First-principles data

1. Be$_{3}$GaAsTe$_{3}$ in R3m: r2SCAN net magnetization 0.00 Bohr magnetons per atom
2. Li$_{2}$BaPbF$_{6}$ in I4mm: PBEsol net magnetization 0.00 Bohr magnetons per atom